When Sc2Zn5Al (Amm2) is calculated with DFT (r2SCAN), the E_form is -0.34 eV per atom.
When Mg2Rh3Al5 (C2/c) is calculated with DFT (r2SCAN), the E_form is -0.66 eV per atom.
When Pt5InSb (P4/mmm) is calculated with DFT (r2SCAN), the E_form is -0.42 eV per atom.
We ran DFT (r2SCAN) on ZrRuGe2 (Pbam) and found that its E_form is -0.66 eV per atom.
When FeAl5 (I4/mcm) is calculated with DFT (r2SCAN), the E_form is -0.10 eV per atom.
We ran DFT (r2SCAN) on Li2NpO4 (Pnma) and found that its E_form is -2.78 eV per atom. In experiments on Li2NpO4 (phase not stated), the formation enthalpy is -1828.2 kJ/mol (298.15 K).
When AgC3O2N4H3 (P-1) is calculated with r2SCAN+rVV10, the E_form is -0.17 eV per atom.
We ran DFT (r2SCAN) on Ca2CuAl3 (P6_3/mmc) and found that its E_form is -0.33 eV per atom.